Computed values

We ran r2SCAN+U on CaMoO3 (Pnma) and found that its u_rms(O) along a at 298 K is 0.079 Å, its rms displacement of O along the b axis at 298 K is 0.082 Å and its O c-axis RMS displacement at 298 K is 0.080 Å.
When conduction electrons in Ga4MgO7 (C2/c, monoclinic) is calculated with HSE06 + spin-orbit coupling, the thermopower S with 1e+18 carriers/cm³ at 600 K is -444 uV/K, the thermopower S with 1e+19 carriers/cm³ at 600 K is -251 uV/K and the thermopower S with 1e+20 carriers/cm³ at 600 K is -92 uV/K.
We ran r2SCAN + spin-orbit coupling on hole-type charge carriers in Ag2O6TeZr (R-3, rhombohedral) and found that its peak relaxation-time-normalized power factor at 300 K is 17 ×10¹⁰ W/(m K² s), its peak relaxation-time-normalized power factor at 600 K is 20 ×10¹⁰ W/(m K² s) and its peak relaxation-time-normalized power factor at 900 K is 20 ×10¹⁰ W/(m K² s).
When HfN2Ti (P4/mmm, tetragonal) is calculated with DFT (r2SCAN), the root-mean-square displacement of Hf along one axis at 298 K is 0.049 Å, the root-mean-square displacement of Ti along one axis at 298 K is 0.073 Å and the root-mean-square displacement of N along one axis at 298 K is 0.061 Å.